Computed values

Formula; System; Method; Remark; Result
bare W(110); "reaction HfCp(NMe2)3 → C11H22HfN3* + H* (by C-H scission; HfCp(NMe2)3 = (cyclopentadienyl)tris(dimethylamido)hafnium) at a full inhibitor layer of thiophene (bound by thiophene → C4H4S*; 2.7 per nm²), 1.48 nm² cell, gas at 10 Pa"; transition-state theory on rev-vdW-DF2//r2SCAN+rVV10; "not checked against measurements; a product has no bond to the surface, and might desorb; assumes that the H is carried off; with estimated vibrations"; "log10(net TOF / s⁻¹) at 150 °C, without competing reactions -9.0; log10(net TOF / s⁻¹) at 250 °C, without competing reactions -8.6; log10(net TOF / s⁻¹) at 350 °C, without competing reactions -8.4"
non-crystalline In–Ga–Zn oxide with [In]:[Ga]:[Zn] = 4:2:3; O atom (of those within 4 Å) whose 1s level changes most at an O vacancy (charge 0); HSE06 on r2SCAN geometries; "such values missed their lab check; a learned potential made the glass; some sites may ionize in a larger cell; some sites include a lasting rearrangement of the glass"; "average absolute ¹⁷O quadrupole coupling constant C_Q for 19 sites 3.63 MHz; smallest absolute ¹⁷O quadrupole coupling constant C_Q among 19 sites 1.83 MHz; ¹⁷O NMR quadrupolar coupling magnitude abs(C_Q), highest of 19 sites 5.39 MHz; standard deviation (1σ) of the magnitude of the ¹⁷O quadrupolar coupling constant C_Q over 19 sites 1.12 MHz; 3-site mean of the magnitude of C_Q = eQV_zz/h for O-17 bound to 3 In and 1 Zn 2.74 MHz; size of the quadrupole coupling C_Q of ¹⁷O (mean over the 3 sites where it's bonded to 1 In, 1 Ga and 1 Zn) 4.71 MHz"